First-principles data

Mo6GaP (Pm-3, No. 200)
functional: PET-OMAD-S (machine-learned potential)
isotropic shear modulus μ (Hill approximation): 127.2 GPa
isotropic Young's modulus in the Voigt–Reuss–Hill (VRH) scheme: 325.7 GPa
elastic constant C11: 472.8 GPa
elastic constant C12: 133.7 GPa
elastic constant C44: 104.9 GPa
Hill-averaged Poisson ratio: 0.280

mercury gallium sulfide (I-4, No. 82), at the lattice parameters of HgGa2Se4
functional: GGA-PBE
isotropic shear modulus μ (Hill approximation): 18.89 GPa
isotropic Young's modulus in the Voigt–Reuss–Hill (VRH) scheme: 44.25 GPa
elastic constant C11: 38.38 GPa
elastic constant C12: 11.75 GPa
elastic constant C13: 14.77 GPa

SiZrCrN3 (P3m1, No. 156)
functional: MACE-MPA-0 (machine-learned potential)
isotropic shear modulus μ (Hill approximation): 82.73 GPa
isotropic Young's modulus in the Voigt–Reuss–Hill (VRH) scheme: 216.9 GPa
elastic constant C11: 292.4 GPa
elastic constant C12: 182.3 GPa
elastic constant C13: 119.7 GPa
elastic constant C33: 299.6 GPa

YAg (Cmcm)
functional: PET-MAD-S 1.6 (machine-learned potential)
isotropic shear modulus μ (Hill approximation): 20.49 GPa
isotropic Young's modulus in the Voigt–Reuss–Hill (VRH) scheme: 55.44 GPa
Hill-averaged Poisson ratio: 0.353
longitudinal acoustic velocity (polycrystalline average): 3.690 km/s
polycrystalline shear wave velocity: 1.761 km/s
Debye temperature from elastic wave velocities: 202.4 K

InAlAsBi (R3m, No. 160)
functional: PBE+D3(BJ)
remark: doubtful
isotropic shear modulus μ (Hill approximation): 22.83 GPa
isotropic Young's modulus in the Voigt–Reuss–Hill (VRH) scheme: 59.17 GPa
elastic constant C11: 83.24 GPa
elastic constant C12: 35.30 GPa
elastic constant C13: 26.35 GPa
elastic constant C33: 91.67 GPa

rock-salt aluminium nitride
functional: GGA-PBE
isotropic shear modulus μ (Hill approximation): 216.0 GPa
isotropic Young's modulus in the Voigt–Reuss–Hill (VRH) scheme: 504.8 GPa
elastic constant C11: 428.4 GPa
elastic constant C12: 166.3 GPa
elastic constant C44: 302.1 GPa
measured: AlN (P63mc): shear modulus 137 GPa (ceramic, 298 K); AlN (phase not stated): Young's modulus 320 GPa (ceramic, density 3.0 g/cm3)

Ti3W3Al2C4 (P3m1, No. 156)
functional: PET-OMat-S (machine-learned potential)
isotropic shear modulus μ (Hill approximation): 111.9 GPa
isotropic Young's modulus in the Voigt–Reuss–Hill (VRH) scheme: 279.9 GPa
elastic constant C11: 316.1 GPa
elastic constant C12: 88.90 GPa
elastic constant C13: 139.9 GPa
elastic constant C33: 318.6 GPa

beryllium selenide (Fm-3m, No. 225)
functional: PET-OMat-S (machine-learned potential)
isotropic shear modulus μ (Hill approximation): 48.72 GPa
isotropic Young's modulus in the Voigt–Reuss–Hill (VRH) scheme: 117.8 GPa
total energy per atom referenced to the zinc-blende (B3) structure: 551.2 meV atom⁻¹
Hill-averaged Poisson ratio: 0.209
longitudinal acoustic velocity (polycrystalline average): 5.196 km/s
polycrystalline shear wave velocity: 3.153 km/s

AlNiCu (P3m1, No. 156)
functional: EAM (force field)
remark: doubtful: it relaxed to a cell whose proportions differ from the given one's by over 8%
isotropic shear modulus μ (Hill approximation): 24.66 GPa
isotropic Young's modulus in the Voigt–Reuss–Hill (VRH) scheme: 65.90 GPa
elastic constant C11: 109.6 GPa
elastic constant C12: 48.84 GPa
elastic constant C13: 38.91 GPa
elastic constant C33: 131.1 GPa

β-mercury(II) sulfide (F-43m, No. 216), at the lattice parameters of CdS
functional: LDA
isotropic shear modulus μ (Hill approximation): 13.60 GPa
isotropic Young's modulus in the Voigt–Reuss–Hill (VRH) scheme: 38.56 GPa
elastic constant C11: 86.88 GPa
elastic constant C12: 73.46 GPa
elastic constant C44: 21.75 GPa
Hill-averaged Poisson ratio: 0.417
measured: unstrained HgS (cubic, F-43m): C12 62.2 GPa; unstrained HgS (β, F-43m): C11 81.3 GPa (300 K), C44 26.4 GPa (300 K)

B2 NiMn (Pm-3m)
functional: SevenNet-l3i5 (machine-learned potential)
isotropic shear modulus μ (Hill approximation): 63.99 GPa
isotropic Young's modulus in the Voigt–Reuss–Hill (VRH) scheme: 170.3 GPa
elastic constant C11: 206.5 GPa
elastic constant C12: 148.0 GPa
elastic constant C44: 107.2 GPa
Hill-averaged Poisson ratio: 0.331

Zn2Al3InSe8 (C2, No. 5)
functional: PET-MAD-S 1.6 (machine-learned potential)
isotropic shear modulus μ (Hill approximation): 25.56 GPa
isotropic Young's modulus in the Voigt–Reuss–Hill (VRH) scheme: 63.73 GPa